GaBNP, point defect Zn<sub>Ga</sub> in a sheet, 1 out of 8; DFT-r2SCAN (remark: doubtful: the moment doesn't fit the electron count, so bands are partly filled on this k-mesh); net spin magnetic moment per cell: 0.778 μ_B; highest spin moment of any atom: 0.135 μ_B